[one-shot HSE06 on r2SCAN+rVV10 orbitals and geometries] unsupported (001) nanosheet comprising 6 cationic layers of antipolar Pbca-Hf0.5Zr0.5O2, indexed on a 10.0 × 5.2 × 5.1 Å cell, Hf and Zr in alternate planes, with 2 HF taken up on each face per 53 Å² cell (remark: not checked against measurements; the bare film is only metastable): energy change from the bare film (per HF taken up, negative if favorable) = -2.721 eV
[r2SCAN on r2SCAN+rVV10 geometries] a free-standing (101) film of 8 cation layers cut from polar orthorhombic (Pca21) ZrO2, polar axis c, with 1 × (O replaced by N on the positive face and O replaced by F on the negative face) per 37 Å² cell (remark: not checked against measurements; the bare film is only metastable): energy change from the bare film (per pair of charges put on the faces, taking up HF and NH3 and giving off H2O, negative if favorable) = -0.360 eV